Calculations on PtZn8 (space group I4/mmm) (+1% biaxial strain in the (001) plane) with PBEsol yield an average volume per atom of 14 A^3/atom.

Calculations on BaAs2O6 (space group C2/c) with SevenNet-0 (machine-learned potential) yield an average volume per atom of 15 A^3/atom.

Calculations on the V-Cr-Al compound V3Cr2Al (space group P4/mmm, No. 123) with PET-OMat-S (machine-learned potential) yield an average volume per atom of 13 A^3/atom.

With PET-OMat-S (machine-learned potential), we obtain for V5Ru4Co (space group P4/mmm) an average volume per atom of 13 A^3/atom.